Calculated properties

With DD-PBE0 on HSE06 geometries, we obtain for the zinc-zinc pair (Zn(Ga)–Zn(Ga)) in GaN (charge 0, spin 1, about Cs symmetry, nucleus: Ga with 4 N at 1.93 to 1.95 Å, 1.93 Å from the atom with the most spin) (remark: probably depends on the cell's size; the isotropic part lacks core polarization) an isotropic hf interaction constant a of ⁶⁹Ga of -50.5 MHz and a Ga-69 dipolar hyperfine constant A_dip (A∥ = A_iso + 2A_dip) of -0.54 MHz.